## Si–H bond cleavage in the silicon cluster model SiH(SiH3)2-H by H2F3⁻ in aqueous solution, 3 further explicit waters, etchant at 1 mol/L, associative path
DLPNO-CCSD(T)/CBS//B3LYP-D4 plus ωB97M-V/SMD solvation results
remark: this method missed its lab check
Gibbs energy change ΔG for forming the prereaction complex from the separated reactants at 25 °C: 32.0 kJ/mol
free energy of activation from the separated reactants to the first transition state at 25 °C (Si–F bond formation with 2 hydrogen transfers): 84.4 kJ/mol
relative Gibbs energy of the intermediate adduct (25 °C, separated reactants taken as zero): 78.6 kJ/mol
TS2 free energy referenced to the infinitely separated reactants (Si–H bond rupture and 2-fold H transfer, 25 °C): 95.0 kJ/mol
relative free energy of the product complex (PC) at 25 °C, with the sum of the isolated reactants set to zero: -35.0 kJ/mol

## Si-Ge bond oxidation in an aqueous medium with H2O2 as the oxidizing agent (SiGe represented by a SiH3-GeH3 cluster), 3 further explicit waters, etchant at 1 mol/L, multistep oxidation
r²SCAN-D4/SMD//B3LYP-D4 results
remark: this method missed its lab check
Gibbs energy change ΔG for forming the prereaction complex from the separated reactants at 25 °C: 29.7 kJ/mol
relative Gibbs energy of the intermediate adduct (25 °C, separated reactants taken as zero): 84.0 kJ/mol
Gibbs free energy change from the free reactants to the second transition state (Ge–O bond forms as the Si–Ge and O–O bonds break and hydrogen is transferred) at 25 °C: 88.2 kJ/mol
relative free energy of the product complex (PC) at 25 °C, with the sum of the isolated reactants set to zero: -396.6 kJ/mol

## bond-cleaving attack of water, assisted by F⁻, on the Si–N bond of the Si3N4 cluster model Si(NH2)3-N(SiH3)2 in the aqueous phase, 3 further explicit waters, etchant at 1 mol/L, associative path
ωB97M-V/C-PCM//B3LYP-D4 results
remark: this method missed its lab check
Gibbs energy change ΔG for forming the prereaction complex from the separated reactants at 25 °C: 34.3 kJ/mol
free energy of activation from the separated reactants to the first transition state at 25 °C (Si–O bond formation with 2 hydrogen transfers): 97.9 kJ/mol
relative Gibbs energy of the intermediate adduct (25 °C, separated reactants taken as zero): 10.3 kJ/mol
Gibbs free energy of TS2 (Si–N bond cleavage with 2 H transfers) relative to the separated reactants at 25 °C: 103.6 kJ/mol
relative free energy of the product complex (PC) at 25 °C, with the sum of the isolated reactants set to zero: -2.8 kJ/mol

## the aqueous cleavage of the Si-N bond of Si(OSiH3)(NH2)2-NHSiH3 (a cluster model of silicon oxynitride) by HF with H3O⁺, 3 further explicit waters, etchant at 1 mol/L, its parts already together, associative path
ωB97M-V/C-PCM//B3LYP-D4 results
remark: this method missed its lab check
Gibbs energy change ΔG for forming the prereaction complex from the separated reactants at 25 °C: -29.7 kJ/mol
Gibbs free energy difference ΔG at 25 °C of transition state 1 (Si-F formation accompanied by H transfer) with respect to the sum of the isolated reactants: -7.5 kJ/mol
relative Gibbs energy of intermediate 1 (adduct, 25 °C, separated reactants = 0): -41.3 kJ/mol
relative Gibbs energy of the adduct INT2 (25 °C, separated reactants as zero): -97.2 kJ/mol
ΔG(isolated reactants → TS3) at 25 °C with the Si-O bond forming in TS3: -78.2 kJ/mol
Gibbs free energy of the third intermediate (adduct) relative to the separated reactants at 25 °C: -95.2 kJ/mol

## the aqueous cleavage of the B-O bond of [B(OH)3-OH]⁻ by HF, 3 further explicit waters, etchant at 1 mol/L, dissociative path
ωB97M-V/SMD//B3LYP-D4 results
remark: this method missed its lab check
Gibbs energy change ΔG for forming the prereaction complex from the separated reactants at 25 °C: 1.9 kJ/mol
Gibbs energy of the first transition state relative to the separated reactants (B-O breaks, 25 °C): 7.5 kJ/mol
relative Gibbs free energy of the intermediate at 25 °C (bond broken and not replaced, separated reactants = 0): -27.4 kJ/mol
Gibbs free energy of TS2 (B–F bond formation) relative to the separated reactants at 25 °C: -2.0 kJ/mol
relative free energy of the product complex (PC) at 25 °C, with the sum of the isolated reactants set to zero: -26.2 kJ/mol

## B-O cleavage by aqueous OH⁻ etchant in a B(OH)2-OSi(OH)3 cluster model of BSG (borosilicate glass), 3 further explicit waters, etchant at 1 mol/L, associative path
LC-ωPBE-D3(BJ)/SMD//B3LYP-D4 results
remark: this method missed its lab check
Gibbs energy change ΔG for forming the prereaction complex from the separated reactants at 25 °C: -20.1 kJ/mol
Gibbs free energy difference ΔG at 25 °C of transition state 1 (B-O formation accompanied by H transfer) with respect to the sum of the isolated reactants: 23.6 kJ/mol
relative Gibbs energy of the intermediate adduct (25 °C, separated reactants taken as zero): -29.0 kJ/mol
ΔG(isolated reactants → transition state 2) for cleavage of the B–O bond at 25 °C: 20.9 kJ/mol
relative free energy of the product complex (PC) at 25 °C, with the sum of the isolated reactants set to zero: -25.1 kJ/mol

## oxidation by aqueous H2O2 of the Si–Si bond in silicon modeled as a SiH2(OH)–SiH3 cluster, 3 further explicit waters, etchant at 1 mol/L, multistep oxidation
r²SCAN-D4/SMD//B3LYP-D4 results
remark: this method missed its lab check
Gibbs energy change ΔG for forming the prereaction complex from the separated reactants at 25 °C: 16.4 kJ/mol
free energy of activation from the separated reactants to the first transition state at 25 °C (Si–O bond formation with 2 hydrogen transfers): 58.1 kJ/mol
relative Gibbs energy of intermediate 1 (adduct, 25 °C, separated reactants = 0): 55.5 kJ/mol
ΔG(TS2, 2 H transfers) vs. separated reactants at 25 °C: 57.2 kJ/mol
relative Gibbs energy of the adduct INT2 (25 °C, separated reactants as zero): 34.2 kJ/mol
Gibbs energy of the third transition state relative to the separated reactants (Si-O forms, Si-Si breaks, O-O breaks and H transfer, 25 °C): 42.5 kJ/mol

## the aqueous cleavage of the Si-H bond of SiHF2-H by water, 3 further explicit waters, in pure water, associative path
ωB97M-V/SMD//B3LYP-D4 results
remark: this method missed its lab check
Gibbs energy change ΔG for forming the prereaction complex from the separated reactants at 25 °C: 22.6 kJ/mol
Gibbs free energy difference ΔG at 25 °C of transition state 1 (Si-O formation accompanied by H transfer) with respect to the sum of the isolated reactants: 51.3 kJ/mol
free energy of the second transition state (Si–H bond breaking and hydrogen transfer) with respect to the isolated reactants at 25 °C: 66.2 kJ/mol
relative free energy of the product complex (PC) at 25 °C, with the sum of the isolated reactants set to zero: -81.2 kJ/mol

## Zr-N bond breaking by aqueous HCl etchant on surface-oxidized Zr nitride (surface cluster model Zr(OH)3-NHZr(OH)3), 3 further explicit waters, etchant at 1 mol/L, its parts already together, a path on which the metal first binds the new group
ωB97M-V/SMD//B3LYP-D4 results
remark: this method missed its lab check; includes the metal's uptake of water; the metal may hold too few waters; forms with a further bridge, which can be much lower, were left out
Gibbs energy change ΔG for forming the prereaction complex from the separated reactants at 25 °C: -177.5 kJ/mol
Gibbs energy of activation Δ‡G for TS1 measured from the isolated reactants (formation of the Zr-Cl bond, 25 °C): -153.8 kJ/mol
free energy at 25 °C of the intermediate with the bond unbroken and a new non-aqua ligand on the metal centre, relative to the isolated reactants: -192.7 kJ/mol
relative free energy of the product complex (PC) at 25 °C, with the sum of the isolated reactants set to zero: -236.2 kJ/mol

## the aqueous cleavage of the Si-Ge bond of Si(GeH3)2(OH)-GeH3 (a cluster model of SiGe) by HF, 3 further explicit waters, etchant at 1 mol/L, associative path
PBE0-D3(BJ)/SMD//B3LYP-D4 results
remark: this method missed its lab check
Gibbs energy change ΔG for forming the prereaction complex from the separated reactants at 25 °C: 15.3 kJ/mol
relative Gibbs energy of intermediate 1 (adduct, 25 °C, separated reactants = 0): 59.3 kJ/mol
ΔG(isolated reactants → transition state 2) for cleavage of the Si–Ge bond at 25 °C: 78.3 kJ/mol
ΔG(separated reactants → Int2) at 25 °C, with the bond cleaved and a new substituent on the central atom: 67.8 kJ/mol
relative free energy of the product complex (PC) at 25 °C, with the sum of the isolated reactants set to zero: -53.8 kJ/mol

## Ge-Si bond oxidation by H2O2 + H3O⁺ (aqueous, GeH2(SiH3)-SiH3 cluster as a model for SiGe), 3 further explicit waters, etchant at 1 mol/L, its parts already together, one-step oxidation
ωB97M-V/SMD//B3LYP-D4 results
remark: this method missed its lab check
Gibbs energy change ΔG for forming the prereaction complex from the separated reactants at 25 °C: 24.1 kJ/mol
relative free energy of the product complex (PC) at 25 °C, with the sum of the isolated reactants set to zero: -407.1 kJ/mol

## aqueous oxidation of the Si-C bond of SiF3-CH3 (a cluster model of a low-k organosilicate) by peracetic acid, 3 further explicit waters, etchant at 1 mol/L, multistep oxidation
LC-ωPBE-D3(BJ)/SMD//B3LYP-D4 results
remark: this method missed its lab check
Gibbs energy change ΔG for forming the prereaction complex from the separated reactants at 25 °C: 27.5 kJ/mol
Gibbs energy of the first transition state relative to the separated reactants (2 Si-O bonds form and H transfer, 25 °C): 80.6 kJ/mol
relative Gibbs energy of the intermediate adduct (25 °C, separated reactants taken as zero): 52.3 kJ/mol
Gibbs energy of the second transition state relative to the separated reactants (C-O forms, Si-C breaks and O-O breaks, 25 °C): 158.2 kJ/mol
relative free energy of the product complex (PC) at 25 °C, with the sum of the isolated reactants set to zero: -310.9 kJ/mol

## Si(OH)2F-H + CH3CO3H reaction (Si–H oxidation, aqueous), 3 further explicit waters, etchant at 1 mol/L, multistep oxidation
r²SCAN-D4/SMD//B3LYP-D4 results
remark: this method missed its lab check
Gibbs energy change ΔG for forming the prereaction complex from the separated reactants at 25 °C: 8.5 kJ/mol
Gibbs free energy difference ΔG at 25 °C of transition state 1 (Si-O formation accompanied by H transfer) with respect to the sum of the isolated reactants: 33.0 kJ/mol
relative Gibbs energy of the intermediate adduct (25 °C, separated reactants taken as zero): 30.3 kJ/mol
Gibbs free energy of TS2 (H–O bond formation, Si–H and O–O bond cleavage) relative to the separated reactants at 25 °C: 38.2 kJ/mol
relative free energy of the product complex (PC) at 25 °C, with the sum of the isolated reactants set to zero: -435.7 kJ/mol

## HCl-induced splitting of Si(OSiH3)3-OH (SiO2 model cluster) at its Si–O bond under aqueous conditions, 3 further explicit waters, etchant at 1 mol/L, its parts already together, direct path with no adduct
r²SCAN-D4/SMD//B3LYP-D4 results
remark: this method missed its lab check
Gibbs energy change ΔG for forming the prereaction complex from the separated reactants at 25 °C: 19.0 kJ/mol
free energy of activation for Si–Cl bond formation with Si–O bond cleavage and 2 hydrogen transfers at 25 °C, measured from the isolated reactants: 88.9 kJ/mol
relative free energy of the product complex (PC) at 25 °C, with the sum of the isolated reactants set to zero: 64.8 kJ/mol

## reaction of H2O2 with Si(OSiH3)(OH)2–OSiH3 (model compound for SiO2) in water that cleaves the Si–O linkage but not the reagent's O–O bond, 3 further explicit waters, etchant at 1 mol/L, associative path
r²SCAN-D4/SMD//B3LYP-D4 results
remark: this method missed its lab check
Gibbs energy change ΔG for forming the prereaction complex from the separated reactants at 25 °C: 12.8 kJ/mol
Gibbs free energy difference ΔG at 25 °C of transition state 1 (Si-O formation accompanied by H transfer) with respect to the sum of the isolated reactants: 59.6 kJ/mol
relative Gibbs energy of intermediate 1 (adduct, 25 °C, separated reactants = 0): 57.3 kJ/mol
ΔG‡(TS2, H transfer) measured from the separated reactants at 25 °C: 69.9 kJ/mol
relative Gibbs energy of the adduct INT2 (25 °C, separated reactants as zero): 72.1 kJ/mol
ΔG‡ for Si-O bond cleavage via TS3 measured from the separated reactants at 25 °C: 77.5 kJ/mol

## HF2⁻-induced splitting of Si(OH)F2-OSiH3 (SiO2 model cluster) at its Si–O bond under aqueous conditions, 1 further explicit water, etchant at 1 mol/L, associative path
ωB97M-V/C-PCM//B3LYP-D4 results
remark: this method missed its lab check; with so few waters the separated reactants lie too high, so the etchant seems too reactive
Gibbs energy change ΔG for forming the prereaction complex from the separated reactants at 25 °C: 7.9 kJ/mol
Gibbs free energy difference ΔG at 25 °C of transition state 1 (Si-F formation accompanied by H transfer) with respect to the sum of the isolated reactants: 16.7 kJ/mol
relative Gibbs energy of the intermediate adduct (25 °C, separated reactants taken as zero): -11.4 kJ/mol
Gibbs free energy ΔG at 25 °C of the second transition state, in which the Si–O bond breaks and H is transferred, referenced to infinitely separated reactants: 32.6 kJ/mol
relative free energy of the product complex (PC) at 25 °C, with the sum of the isolated reactants set to zero: -23.4 kJ/mol

## aqueous cleavage of the Si-O bond of SiF2-O in the ring SiF2O(SiH2O)4 (a cluster model of SiO2) by water (helped by H3PO4), 3 further explicit waters, etchant at 1 mol/L, associative path
ωB97M-V/SMD//B3LYP-D4 results
remark: this method missed its lab check
Gibbs energy change ΔG for forming the prereaction complex from the separated reactants at 25 °C: 24.0 kJ/mol
Gibbs free energy difference ΔG at 25 °C of transition state 1 (Si-O formation accompanied by H transfer) with respect to the sum of the isolated reactants: 54.3 kJ/mol
relative Gibbs energy of intermediate 1 (adduct, 25 °C, separated reactants = 0): 45.3 kJ/mol
relative Gibbs energy of the adduct INT2 (25 °C, separated reactants as zero): 46.2 kJ/mol
ΔG‡ for Si-O bond cleavage via TS3 measured from the separated reactants at 25 °C: 60.2 kJ/mol
relative free energy of the product complex (PC) at 25 °C, with the sum of the isolated reactants set to zero: 23.0 kJ/mol

## aqueous-phase oxidation of the germanium–hydrogen bond of Ge(GeH3)2F-H, a cluster representing germanium, by peroxyacetic acid, 3 further explicit waters, etchant at 1 mol/L, multistep oxidation
LC-ωPBE-D3(BJ)/SMD//B3LYP-D4 results
remark: this method missed its lab check
Gibbs energy change ΔG for forming the prereaction complex from the separated reactants at 25 °C: 23.2 kJ/mol
relative Gibbs energy of the intermediate adduct (25 °C, separated reactants taken as zero): 23.1 kJ/mol
Gibbs energy of the second transition state relative to the separated reactants (Ge-O forms, H-O forms, Ge-H breaks, Ge-O breaks and O-O breaks, 25 °C): 147.1 kJ/mol
relative free energy of the product complex (PC) at 25 °C, with the sum of the isolated reactants set to zero: -366.0 kJ/mol

## Si–H bond cleavage in the silicon cluster model SiH(SiH3)2-H by NH2O⁻ in aqueous solution, 3 further explicit waters, etchant at 1 mol/L, associative path
DLPNO-CCSD(T)/CBS//B3LYP-D4 plus ωB97M-V/SMD solvation results
remark: this method missed its lab check
Gibbs energy change ΔG for forming the prereaction complex from the separated reactants at 25 °C: 26.8 kJ/mol
Gibbs energy of activation Δ‡G for TS1 measured from the isolated reactants (formation of the Si-O bond, 25 °C): 28.6 kJ/mol
relative Gibbs energy of the intermediate adduct (25 °C, separated reactants taken as zero): 13.2 kJ/mol
free energy of the second transition state (Si–H bond breaking and hydrogen transfer) with respect to the isolated reactants at 25 °C: 82.5 kJ/mol
relative free energy of the product complex (PC) at 25 °C, with the sum of the isolated reactants set to zero: -42.1 kJ/mol

## rupture of the Si–N linkage of Si(NH2)3-NH2, a molecular model of silicon nitride, by HF together with HCl in aqueous medium, 3 further explicit waters, etchant at 1 mol/L, its parts already together, associative path
LC-ωPBE-D3(BJ)/SMD//B3LYP-D4 results
remark: this method missed its lab check
Gibbs energy change ΔG for forming the prereaction complex from the separated reactants at 25 °C: -49.1 kJ/mol
Gibbs energy of activation Δ‡G for TS1 measured from the isolated reactants (formation of the Si-F bond, 25 °C): -27.6 kJ/mol
relative Gibbs energy of intermediate 1 (adduct, 25 °C, separated reactants = 0): -126.4 kJ/mol
relative Gibbs energy of the adduct INT2 (25 °C, separated reactants as zero): -125.8 kJ/mol
ΔG(isolated reactants → transition state 2) for cleavage of the Si–N bond at 25 °C: -81.6 kJ/mol
relative free energy of the product complex (PC) at 25 °C, with the sum of the isolated reactants set to zero: -158.8 kJ/mol

## the aqueous cleavage of the Si-N bond of Si(OH)3-NH2 (a cluster model of silicon nitride) by NH2OH (by its O), 3 further explicit waters, etchant at 1 mol/L, associative path
ωB97M-V/C-PCM//B3LYP-D4 results
remark: this method missed its lab check
Gibbs energy change ΔG for forming the prereaction complex from the separated reactants at 25 °C: 28.3 kJ/mol
Gibbs energy of activation Δ‡G for TS1 measured from the isolated reactants (formation of the Si-O bond, 25 °C): 60.4 kJ/mol
relative Gibbs energy of intermediate 1 (adduct, 25 °C, separated reactants = 0): 34.6 kJ/mol
relative Gibbs energy of the adduct INT2 (25 °C, separated reactants as zero): 4.6 kJ/mol
ΔG‡ for Si-N bond cleavage via TS3 measured from the separated reactants at 25 °C: 16.9 kJ/mol
relative free energy of the product complex (PC) at 25 °C, with the sum of the isolated reactants set to zero: -22.5 kJ/mol

## OH⁻-induced splitting of GeF3-SnH3 (GeSn model cluster) at its Ge–Sn bond under aqueous conditions, 3 further explicit waters, etchant at 1 mol/L, associative path
ωB97M-V/SMD//B3LYP-D4 results
remark: this method missed its lab check
Gibbs energy change ΔG for forming the prereaction complex from the separated reactants at 25 °C: 33.3 kJ/mol
relative Gibbs energy of intermediate 1 (adduct, 25 °C, separated reactants = 0): -52.7 kJ/mol
Gibbs energy of the second transition state relative to the separated reactants (Ge-O forms and Ge-Sn breaks, 25 °C): 51.2 kJ/mol
ΔG(separated reactants → Int2) at 25 °C, with the bond cleaved and a new substituent on the central atom: 40.2 kJ/mol
relative Gibbs energy of the third transition state (hydrogen transfer, 25 °C, separated reactants = 0): 49.3 kJ/mol
INT3 free energy at 25 °C referenced to infinitely separated reactants (after bond scission, with a new group on the reaction center): 45.8 kJ/mol

## aqueous oxidation of the Si-P bond of SiH2(OH)-PH2 (a cluster model of phosphorus-doped silicon) by H2O2, 3 further explicit waters, etchant at 1 mol/L, multistep oxidation
ωB97M-V/C-PCM//B3LYP-D4 results
remark: this method missed its lab check
Gibbs energy change ΔG for forming the prereaction complex from the separated reactants at 25 °C: 25.0 kJ/mol
relative Gibbs energy of intermediate 1 (adduct, 25 °C, separated reactants = 0): 83.2 kJ/mol
ΔG‡(TS2, H transfer) measured from the separated reactants at 25 °C: 92.1 kJ/mol
relative Gibbs energy of the adduct INT2 (25 °C, separated reactants as zero): 45.6 kJ/mol
Gibbs energy of the third transition state relative to the separated reactants (P-O forms, Si-P breaks, O-O breaks and 2 H transfers, 25 °C): 102.6 kJ/mol
relative free energy of the product complex (PC) at 25 °C, with the sum of the isolated reactants set to zero: -402.1 kJ/mol

## Si–C bond-breaking reaction of Si(CH2SiH3)(OH)2-CH2SiH3 (a cluster modeling SiC or SiCO) with HF2⁻ in water, 3 further explicit waters, etchant at 1 mol/L, associative path
ωB97M-V/SMD//B3LYP-D4 results
remark: this method missed its lab check
Gibbs energy change ΔG for forming the prereaction complex from the separated reactants at 25 °C: 13.4 kJ/mol
Gibbs energy of activation Δ‡G for TS1 measured from the isolated reactants (formation of the Si-F bond, 25 °C): 71.1 kJ/mol
relative Gibbs energy of the intermediate adduct (25 °C, separated reactants taken as zero): 49.9 kJ/mol
ΔG(TS2) vs. separated reactants (Si–C scission, 3 H transfers, 25 °C): 148.1 kJ/mol
relative free energy of the product complex (PC) at 25 °C, with the sum of the isolated reactants set to zero: -88.0 kJ/mol

## Ge-Si bond oxidation by H2O2(aq) (SiGe under native oxide, cluster model Ge(OSiH3)3-SiH3), 3 further explicit waters, etchant at 1 mol/L, multistep oxidation
r²SCAN-D4/SMD//B3LYP-D4 results
remark: this method missed its lab check
Gibbs energy change ΔG for forming the prereaction complex from the separated reactants at 25 °C: 24.4 kJ/mol
IM1 Gibbs energy minus the sum of the isolated reactant Gibbs energies (bond unbroken, T = 25 °C): 51.6 kJ/mol
ΔG(isolated reactants → transition state 2) for cleavage of the Ge–Si bond at 25 °C: 63.2 kJ/mol
ΔG of IM2 relative to isolated reactants at 25 °C (bond broken, vacated site empty): 1.6 kJ/mol
Gibbs energy of the third transition state relative to the separated reactants (Ge-O forms, O-O breaks and H transfer, 25 °C): 15.9 kJ/mol
relative free energy of the product complex (PC) at 25 °C, with the sum of the isolated reactants set to zero: -415.6 kJ/mol

## aqueous Sn(OH)3-OSn(OH)3 + F⁻ reaction (Sn–O cleavage, SnO2 cluster model), 1 further explicit water, etchant at 1 mol/L, a path on which the metal first binds the new group
r²SCAN-D4/SMD//B3LYP-D4 results
remark: this method missed its lab check; includes the metal's uptake of water; the metal may hold too few waters; with so few waters the separated reactants lie too high, so the etchant seems too reactive; forms with a further bridge, which can be much lower, were left out
Gibbs energy change ΔG for forming the prereaction complex from the separated reactants at 25 °C: -62.9 kJ/mol
ΔG for forming the first intermediate, with the bond unbroken and a new non-water ligand on the metal, from the separate reactants at 25 °C: -106.8 kJ/mol
ΔG‡(TS2, H transfer) measured from the separated reactants at 25 °C: -63.6 kJ/mol
relative Gibbs energy ΔG of INT2 (bond uncleaved, incoming non-water group bound to the metal, 25 °C, separated reactants as zero): -122.3 kJ/mol
ΔG‡ for Sn-O bond cleavage via TS3 measured from the separated reactants at 25 °C: -57.1 kJ/mol
relative free energy of the product complex (PC) at 25 °C, with the sum of the isolated reactants set to zero: -61.1 kJ/mol

## Si–O bond-breaking reaction between H2O and the organosilicate low-k model compound Si(CH3)(OH)2-OSi(OH)3 in the aqueous phase, 3 further explicit waters, in pure water, associative path
PBE0-D3(BJ)/SMD//B3LYP-D4 results
remark: this method missed its lab check
Gibbs energy change ΔG for forming the prereaction complex from the separated reactants at 25 °C: -2.3 kJ/mol
relative Gibbs energy of the intermediate adduct (25 °C, separated reactants taken as zero): 96.3 kJ/mol
relative free energy of the product complex (PC) at 25 °C, with the sum of the isolated reactants set to zero: 15.6 kJ/mol

## aqueous cleavage of the Si-O bond of Si(OH)2-O in the ring Si(OH)2O(Si(OH)2O)2 (a cluster model of strained SiO2) by water (helped by H3PO4), 3 further explicit waters, etchant at 1 mol/L, associative path
LC-ωPBE-D3(BJ)/SMD//B3LYP-D4 results
remark: this method missed its lab check
Gibbs energy change ΔG for forming the prereaction complex from the separated reactants at 25 °C: 12.7 kJ/mol
Gibbs energy of activation Δ‡G for TS1 measured from the isolated reactants (formation of the Si-O bond, 25 °C): 37.3 kJ/mol
relative Gibbs energy of the intermediate adduct (25 °C, separated reactants taken as zero): 34.9 kJ/mol
Gibbs free energy of TS2 (Si–O bond cleavage with 3 H transfers) relative to the separated reactants at 25 °C: 68.0 kJ/mol
relative free energy of the product complex (PC) at 25 °C, with the sum of the isolated reactants set to zero: 26.9 kJ/mol

## the aqueous cleavage of the Si-N bond of Si(NHSiH3)3-NH2 (a cluster model of silicon nitride) by H2SO4, 3 further explicit waters, etchant at 1 mol/L, its parts already together, associative path
r²SCAN-D4/SMD//B3LYP-D4 results
remark: this method missed its lab check
Gibbs energy change ΔG for forming the prereaction complex from the separated reactants at 25 °C: -32.5 kJ/mol
relative Gibbs energy of intermediate 1 (adduct, 25 °C, separated reactants = 0): -12.9 kJ/mol
ΔG(TS2, 2 H transfers) vs. separated reactants at 25 °C: -8.8 kJ/mol
relative Gibbs energy of the adduct INT2 (25 °C, separated reactants as zero): -36.5 kJ/mol
ΔG‡ for Si-N bond cleavage via TS3 measured from the separated reactants at 25 °C: -12.2 kJ/mol
relative free energy of the product complex (PC) at 25 °C, with the sum of the isolated reactants set to zero: -87.9 kJ/mol

## the aqueous cleavage of the Si-Si bond of Si(SiH3)(PH2)(OH)-SiH3 (a cluster model of silicon with phosphorus) by OH⁻, 3 further explicit waters, etchant at 1 mol/L, associative path
DLPNO-CCSD(T)/CBS//B3LYP-D4 plus ωB97M-V/SMD solvation results
remark: this method missed its lab check
Gibbs energy change ΔG for forming the prereaction complex from the separated reactants at 25 °C: -22.3 kJ/mol
Gibbs energy of activation Δ‡G for TS1 measured from the isolated reactants (formation of the Si-O bond, 25 °C): 46.3 kJ/mol
relative Gibbs energy of intermediate 1 (adduct, 25 °C, separated reactants = 0): 1.7 kJ/mol
Gibbs free energy ΔG at 25 °C of the second transition state, in which the Si–Si bond breaks, referenced to infinitely separated reactants: 26.9 kJ/mol
ΔG(separated reactants → Int2) at 25 °C, with the bond cleaved and a new substituent on the central atom: 3.1 kJ/mol
relative Gibbs energy of the third transition state (hydrogen transfer, 25 °C, separated reactants = 0): 7.7 kJ/mol

## aqueous oxidation of the Si-As bond of SiH2(OH)-AsH2 (a cluster model of arsenic-doped silicon) by peracetic acid, 3 further explicit waters, etchant at 1 mol/L, multistep oxidation
LC-ωPBE-D3(BJ)/SMD//B3LYP-D4 results
remark: this method missed its lab check
Gibbs energy change ΔG for forming the prereaction complex from the separated reactants at 25 °C: 17.2 kJ/mol
Gibbs energy of the first transition state relative to the separated reactants (As-O forms and O-O breaks, 25 °C): 110.7 kJ/mol
Gibbs energy of the first intermediate relative to the separated reactants (with the bond whole after the oxidant has split, 25 °C): -252.2 kJ/mol
Gibbs free energy of TS2 (Si–O bond formation) relative to the separated reactants at 25 °C: -234.0 kJ/mol
Gibbs energy of the second intermediate relative to the separated reactants (adduct after the oxidant has split, 25 °C): -262.8 kJ/mol
ΔG‡ for Si-As bond cleavage via TS3 measured from the separated reactants at 25 °C: -239.3 kJ/mol

## H3PO4-induced splitting of Si(CH2SiH3)(OH)2-NHSiH3 (SiCN model cluster) at its Si–N bond under aqueous conditions, 3 further explicit waters, etchant at 1 mol/L, associative path
ωB97M-V/SMD//B3LYP-D4 results
remark: this method missed its lab check
Gibbs energy change ΔG for forming the prereaction complex from the separated reactants at 25 °C: 23.1 kJ/mol
Gibbs energy of activation Δ‡G for TS1 measured from the isolated reactants (formation of the Si-O bond, 25 °C): 39.3 kJ/mol
relative Gibbs energy of the intermediate adduct (25 °C, separated reactants taken as zero): 15.5 kJ/mol
ΔG(isolated reactants → transition state 2) for cleavage of the Si–N bond at 25 °C: 15.8 kJ/mol
relative free energy of the product complex (PC) at 25 °C, with the sum of the isolated reactants set to zero: -35.9 kJ/mol